Simulation summary

Crystal & Space group & System & Method & Length of the most stretched Zr–O bond at 7.9% shear strain [Å] \\
\hline
zirconium oxide (ZrO$_2$) & No. 29 & polar orthorhombic phase (b < c < a), resolved shear on (110) in [001], other stresses zero & r²SCAN & 2.462 \\